First-principles data

DFT (PBE) gives a neutral vacancy on the Al sublattice (site 4 of 4) in Ti2NbAl9 intermetallic (P-1, No. 2) (24 atoms per supercell, pure elements as reference) (remark: doubtful: it relaxed to a cell whose proportions differ from the given one's by over 8%) an energy of formation of 2.37 eV.

DFT-LDA predicts that neutral Al on the Ca site in calcium aluminum silicide (CaAl2Si2) (P-3m1, No. 164) ((0001) biaxial strain ε = +1%, 30-atom cell, relative to the pure elements) (remark: doubtful: it includes the strain energy of another functional's geometry) has an energy of formation of 3.09 eV.

MACE-MPA-0 (machine-learned potential) gives neutral Si on the Ge site (site 2 of 4) in CGe4Si4Sn (Cm, No. 8) (30 atoms per supercell, pure elements as reference) an energy of formation of -0.06 eV.

DFT-LDA gives a neutral vacancy on the K sublattice in potassium cobalt oxide (KCoO2) (Cmme, No. 67) (32 atoms per supercell, pure elements as reference) an energy of formation of 3.04 eV.